Computed values

MoCl5 adsorbed on a full inhibitor layer of (dimethylamino)trimethylsilane (bound by SiMe3(NMe2) + H* → SiC3H9* + C2H7N; 3.4 per nm²) on OH/H-terminated Si(100)-(2×1) (one of each per dimer, all OH on the same side of the dimer row) (in-plane cell area 1.18 nm²) was studied in transition-state theory on rev-vdW-DF2//r2SCAN+rVV10 (remark: not checked against measurements; with estimated vibrations), where its activation energy of non-dissociative desorption at 400 °C (Arrhenius) equals 0.47 eV, its log10 of the rate coefficient for molecular desorption in s⁻¹ at 250 °C equals 12.0 and its log10 of the rate coefficient for molecular desorption in s⁻¹ at 400 °C equals 13.1.
Within transition-state theory on r2SCAN+rVV10, HfCl4 adsorbed on a full inhibitor layer of phenylphosphonic acid (bound by PhPO3H2 → PC6H6O3* + ½ H2; 2.0 per nm²), less one molecule per cell, on clean tungsten (110) surface (in-plane cell area 1.48 nm²) (remark: not checked against measurements; with estimated vibrations) is found to have an activation energy of non-dissociative desorption at 250 °C (Arrhenius) of 3.12 eV, a log10 of the frequency factor for molecular desorption in s⁻¹ at 250 °C of 18.3, a log10 of the rate coefficient for molecular desorption in s⁻¹ at 150 °C of -18.8, a log10 of the rate coefficient for molecular desorption in s⁻¹ at 250 °C of -11.7 and a log10 of the rate coefficient for molecular desorption in s⁻¹ at 350 °C of -6.9.
The reaction O-H* + HfCl4 → O-HfCl3* + HCl at a full inhibitor layer of isopropanol (bound by iPrOH + OH* → C3H7O* + H2O; 5.0 per nm²) on OH-terminated amorphous HfO<sub>2</sub> (6.7 OH nm⁻²) (in-plane cell area 1.19 nm²) was studied in r2SCAN+rVV10 (remark: not checked against measurements; includes a rearrangement of the surface; one patch of a glass that a learned potential made; other bonds change too), where its ΔE, separated reactants → adsorbed products equals -0.81 eV and its ΔE<sub>rxn</sub> (separated reactants → separated products) equals -0.46 eV.
The reaction [C8H17O3P]H* + Hf(NMe2)4 → [C8H17O3P]Hf(NMe2)3* + HNMe2 (Hf(NMe2)4 = tetrakis(dimethylamido)hafnium) at a full inhibitor layer of octylphosphonic acid (bound by OctPO3H2 + OH* → PC8H18O3* + H2O; 4.1 per nm²), less one molecule per cell, on OH-terminated amorphous SiO<sub>2</sub> (4.1 OH nm⁻²) (lateral cell area 1.45 nm², under 10 Pa of gas) was studied in transition-state theory on r2SCAN+rVV10 (remark: not checked against measurements; one patch of a glass that a learned potential made; the reference layer relaxed to a lower form; the separated products may be too high; the slab has a lower form; with estimated vibrations), where its −k<sub>B</sub> d ln k<sub>des</sub>/d(1/T) of the gaseous product at 250 °C equals 0.57 eV, its base-10 logarithm of the Arrhenius A factor for release of the gaseous product from the surface, in s⁻¹, at 250 °C equals 14.4 and its log10[k<sub>des</sub>(product) (s⁻¹)] at 250 °C equals 8.9.
Within transition-state theory on optB88-vdW//r2SCAN+rVV10, bis(1-dimethylamino-2-propoxo)copper adsorbed on bare TiN(100) (1.78 nm² cell) (remark: not checked against measurements; the adsorbed molecule has a nearly broken bond) is found to have an activation energy of non-dissociative desorption at 250 °C (Arrhenius) of 4.28 eV, a log10 of the rate coefficient for molecular desorption in s⁻¹ at 150 °C of -31.0, a log10 of the rate coefficient for molecular desorption in s⁻¹ at 250 °C of -21.2, a log10 of the rate coefficient for molecular desorption in s⁻¹ at 350 °C of -14.6 and a log10 of the rate coefficient for molecular desorption in s⁻¹ at 450 °C of -9.9.
The reaction [C4H11O3Si]* + HfCp(NMe2)3 → NMe2* + [C4H11O3Si]Hf(C5H5)(NMe2)2* (HfCp(NMe2)3 = (cyclopentadienyl)tris(dimethylamido)hafnium) at a full inhibitor layer of butyltrihydroxysilane (bound by Si(nBu)(OH)3 → SiC4H11O3* + ½ H2; 5.4 per nm²) on clean copper (111) surface (in-plane cell area 1.48 nm²) was studied in rev-vdW-DF2//r2SCAN+rVV10 (remark: not checked against measurements; a surface atom is drawn up, over an unknown barrier; an inhibitor lifts off the surface, over an unknown barrier; from a constrained structure, not a true saddle; the reference layer relaxed to a lower form), where its energy of the transition state with respect to the separated reactants equals 3.60 eV and its energy barrier with respect to the adsorbed state equals 4.08 eV.
Within transition-state theory on rev-vdW-DF2//r2SCAN+rVV10, the reaction C8H20NSi* → CH2* + C7H18NSi* at a full inhibitor layer of (tert-butyl)(dimethylamino)dimethylsilane (bound by SiMe2(tBu)(NMe2) → SiC8H20N* + ½ H2; 1.9 per nm²) on clean ruthenium (0001) surface (in-plane cell area 1.57 nm²) (remark: r2SCAN+rVV10 missed its lab check on layers' densities and losses; other bonds change too; the products may lie far above their lowest places; with estimated vibrations) is found to have a log10(k_−1/s⁻¹) for the reverse step at 250 °C of 10.9.
Within transition-state theory on rev-vdW-DF2//r2SCAN+rVV10, H2O adsorbed on a full inhibitor layer of aniline (bound by aniline + OH* → C6H6N* + H2O; 3.8 per nm²) on native-oxide model for ruthenium consisting of a disordered RuO<sub>2</sub> layer on Ru(0001) with 3.8 OH per square nanometre (in-plane cell area 1.57 nm²) (remark: r2SCAN+rVV10 missed its lab check on layers' densities and losses; its electronic state is in doubt; one patch of a glass that a learned potential made) is found to have an activation energy of non-dissociative desorption at 250 °C (Arrhenius) of 0.93 eV, a log10 of the rate coefficient for molecular desorption in s⁻¹ at 150 °C of 6.0, a log10 of the rate coefficient for molecular desorption in s⁻¹ at 250 °C of 8.1, a log10 of the rate coefficient for molecular desorption in s⁻¹ at 350 °C of 9.6 and a log10 of the rate coefficient for molecular desorption in s⁻¹ at 450 °C of 10.6.
The reaction Hf(NMe2)4 → Hf(NMe2)3* + NMe2* (Hf(NMe2)4 = tetrakis(dimethylamido)hafnium) at a full inhibitor layer of aniline (bound by aniline → C6H6N* + ½ H2; 3.0 per nm²) on bare Rh(111) (0.99 nm² cell) was studied in r2SCAN+rVV10 (remark: not checked against measurements; r2SCAN+rVV10's magnetism here may be an artefact; the inhibitors move aside, over an unknown barrier), where its ΔE, separated reactants → adsorbed products equals -0.45 eV.
The reaction N-H* + Ru(EtCp)2 → N-Ru(EtCp)* + EtCpH (Ru(EtCp)2 = bis(ethylcyclopentadienyl)ruthenium) at a full inhibitor layer of phenol (bound by phenol → C6H5O* + H*; 1.7 per nm²) on amorphous Si3N4 with 4.3 NH2 and 4.3 NH per nm² (1.16 nm² cell, gas at 10 Pa) was studied in transition-state theory on r2SCAN+rVV10 (remark: not checked against measurements; its edge-sharing tetrahedra may be unusually reactive; one patch of a glass that a learned potential made; the slab has a lower form; with estimated vibrations), where its log10 of the site-normalised net rate (s⁻¹) at 150 °C, parallel reactions not considered equals -21.0, its log10 of the site-normalised net rate (s⁻¹) at 250 °C, parallel reactions not considered equals -17.3 and its log10 of the site-normalised net rate (s⁻¹) at 350 °C, parallel reactions not considered equals -14.7.
The reaction Ru(tmm)(CO)3 → Ru(tmm)(CO)2* + CO* (Ru(tmm)(CO)3 = tricarbonyl(trimethylenemethane)ruthenium) at a full inhibitor layer of acetic acid (bound by AcOH → C2H3O* + O* + ½ H2; 3.9 per nm²), less one molecule per cell, on clean molybdenum (110) surface (lateral cell area 1.54 nm², under 10 Pa of gas) was studied in transition-state theory on r2SCAN+rVV10 (remark: not checked against measurements; from a constrained structure, not a true saddle; the inhibitors move aside, over an unknown barrier; the top is only an upper limit; the top may be a constrained point on the way into the layer; with estimated vibrations), where its lg(k/s⁻¹) for the reaction starting from the adsorbed state, 250 °C equals -0.6.
HfCl4 adsorbed on a full inhibitor layer of ethanol (bound by EtOH + OH* → C2H5O* + H2O; 3.4 per nm²) on amorphous MoO3 with 4.1 OH per nm² (a model of molybdenum's native oxide) (1.46 nm² cell) was studied in r2SCAN+rVV10 (remark: not checked against measurements; one patch of a glass that a learned potential made), where its molecular adsorption energy (negative if bound) equals -1.74 eV.
Within transition-state theory on rev-vdW-DF2//r2SCAN+rVV10, the reaction O-H* + MoO2(acac)2 → O-MoO2(acac)* + Hacac (MoO2(acac)2 = bis(acetylacetonato)dioxomolybdenum) at a full inhibitor layer of (dimethylamino)trimethylsilane (bound by SiMe3(NMe2) + H* → SiC3H9* + C2H7N; 2.7 per nm²) on OH-terminated amorphous Al<sub>2</sub>O<sub>3</sub> (7.2 OH nm⁻²) (lateral cell area 1.11 nm², under 10 Pa of gas) (remark: not checked against measurements; from a constrained structure, not a true saddle; one patch of a glass that a learned potential made; the slab has a lower form; the true top may be higher; with estimated vibrations) is found to have a k<sub>B</sub> T² d ln k/dT for the reaction from the adsorbed state at 250 °C of 1.35 eV, a lg(k/s⁻¹) for the reaction starting from the adsorbed state, 250 °C of -2.9, a log10(k_−1/s⁻¹) for the reverse step at 250 °C of 1.2 and a log10 of the reaction probability per impingement at T = 250 °C of -15.2.